With r2SCAN+rVV10, we obtain for LaAg3Sb2S6 [R3] a net magnetic moment μ of 0.00 Bohr magnetons per atom.
With hybrid DFT (HSE06), we obtain for monoclinic Zn16S17 [#5] a net magnetic moment μ of 0.00 Bohr magnetons per atom.
With DFT (r2SCAN), we obtain for rhombohedral Co3Cu [#166] (remark: the magnetic order is undecided) a net magnetic moment μ of 0.00 Bohr magnetons per atom.
Calculations on orthorhombic CaZn4O5 [#36] with hybrid DFT (HSE06) yield a net magnetic moment μ of 0.00 Bohr magnetons per atom.
Calculations on monoclinic Ca24Mg7PtO32 [#12] with PBE0 yield a net magnetic moment μ of 0.00 Bohr magnetons per atom.
Calculations on CsHf8N10 [R-3m] with r2SCAN+rVV10 yield a net magnetic moment μ of 0.00 Bohr magnetons per atom.
Calculations on orthorhombic Ba2Sc12Pd10CuSb12S2 [#25] with DFT (r2SCAN) yield a net magnetic moment μ of 0.00 Bohr magnetons per atom.
Calculations on α-LiAlO2 [R-3m] with hybrid DFT (HSE06) yield a net magnetic moment μ of 0.00 Bohr magnetons per atom.